Simulation summary

compound	space group	functional	mean bond length between the Cu site and its 4 nearest neighbours [Å]
CuZn$_{3}$Hg$_{2}$Mg$_{2}$S$_{8}$	Pm, no. 6	r²SCAN	2.326
CuMoO4	C2/c	rVV10	1.957
Cu$_{2}$Ba$_{2}$Te$_{2}$Se	C2/m, no. 12	HSE	2.803